Computed values

Calculations on zinc-blende magnesium selenide (+1% isotropic strain within the (110) plane) with PBEsol yield a computed smallest direct gap of 2.400 eV. When unstrained MgSe (zinc blende, F-43m) is measured, the band gap is 4.05 eV (300 K). Calculations on CaY₂SnO₆ (No. 146) (+4.5% isotropic strain within the (101̄0) plane) with evGW0@r²SCAN yield a computed smallest direct gap of 5.459 eV. Calculations on YAgSe₂ (No. 10) with RS-DDH yield a computed smallest direct gap of 2.560 eV. Calculations on As₄O₇ (No. 2) with PBEsol0 yield a computed smallest direct gap of 4.631 eV.